Cu at the Σ9 (114)[1-10] symmetric tilt grain boundary in bcc Mo, substituting for Mo, 2.37 solute atoms per nm² | r2SCAN | shortest copper-molybdenum distance 2.52 Å | Bader-analysis charge state of the copper solute (negative = electrons gained) -0.66 e | GB expansion along the plane normal, referenced to the clean GB -0.16 Å